Simulation summary

## cubic Cs2H6NaSc in Fm-3m, cubic, (1 1 0) face, 9.4-Å-thick slab
HSE06 results
ionization energy: 5.63 eV

## tetragonal EuGe3Ni in I4mm, tetragonal, (1 0 0) face, 6.4-Å-thick slab
PBEsol results
work function: 4.07 eV

## tetragonal Ga2V3 in P4/mbm, tetragonal, (1 0 0) face, 9.8-Å-thick slab
r2SCAN results
theoretical band gap: 0.00 eV

## orthorhombic BaMgS2 in Pmmn, orthorhombic
PBEsol results
remark: without LO-TO splitting
highest zone-center phonon frequency: 358 cm-1

## triclinic Cd3Hg2STe4 in P1, triclinic, point defect Al(Cd) (next to 4 Te), 1 out of 9
r2SCAN results
lattice constant a: 4.523 Å
lattice constant b: 6.416 Å
lattice constant c: 12.07 Å
mean distance from the doped site to its 4 nearest neighbours: 2.651 Å
change in volume per atom: -0.039 %

## tetragonal MoNi2Ti3 in P4/mmm, tetragonal, (1 1 0) face, 8.7-Å-thick slab
HSE06 results
theoretical band gap: 0.00 eV

## orthorhombic AsIn3P2 in Pmn21, orthorhombic, (1 0 0) face, 6.3-Å-thick slab
PBEsol results
theoretical band gap: 0.49 eV

## NbV2W3Mo6 in Cmmm
PBEsol results
lowest optical phonon at the zone centre (negative if imaginary): 104.4 cm⁻¹

## orthorhombic Sb4Sc3Y in Cmmm, orthorhombic
TM results
density of states within about 0.4 eV of the Fermi level: 0.189 states/eV per atom

## CoAl5 in I4/mcm, neutral Al vacancy (9-fold site), 24-atom cell
PBEsol results
density of states within about 0.4 eV of the Fermi level: 0.365 states/eV per atom

## monoclinic NbS2Se2W in Cm, monoclinic
r2SCAN+D3(BJ) results
lattice constant a: 25.74 Å
lattice constant b: 3.321 Å
lattice constant c: 5.752 Å

## triclinic C3Hf2NbW in P-1, triclinic
PBEsol results
formation energy: -0.73 eV/atom